r2SCAN+SOC gives Ba4H4At3Br (I4mm) a volume of 30.2 Å³ per atom. DSH gives the nickel platinum silver oxide NiPtAg2O4 (P2/m, #10) (under uniaxial strain of -3% in the [010] direction) (remark: doubtful: the k-points may have missed a band edge, or a crossing of bands) a calculated band gap of 2.27 eV. HSE06 predicts that Ti2MoGa (P4/mmm) has a formation energy of -0.42 eV per atom. r2SCAN+SOC gives Al3InN2Sb2 (Cm, #8) a density of states within about 0.2 eV of the Fermi level of 0.216 states/eV per atom.